Computed values

| Formula | Symmetry | Case | Functional | Substitution energy [eV] |
|---|---|---|---|---|
| Ga<sub>5</sub>Al<sub>2</sub>PAs<sub>6</sub> | I-4m2 | Sb dopant on an As site (SbAs) (site 2 of 3), 1 out of 12 | HSE06 | 0.69 |